harmonic transition-state theory on r²SCAN+rVV10//rev-vdW-DF2 predicts that H2* + Cl* → HCl* + H* on NiAl (100), Al-terminated surface (remark: the same calculation in rev-vdW-DF2 missed its lab check on barriers; only an estimate, as no saddle converged; a reactant or product has no intact minimum) has a log10 of the forward rate constant in s⁻¹ (200 °C, per site at unit coverages) of -6.5, a log10 of the forward rate constant in s⁻¹ (300 °C, per site at unit coverages) of -3.7 and a log10 of the forward rate constant in s⁻¹ (400 °C, per site at unit coverages) of -1.7.

r²SCAN predicts that N diffusion along the (10-13)[1-210] symmetric tilt grain boundary in hcp Ru (remark: this method missed its lab check) has an energy of the substitutional N above the most stable state of N there of 1.45 eV and an energy of the interstitial N above the most stable state of N there of 0.00 eV.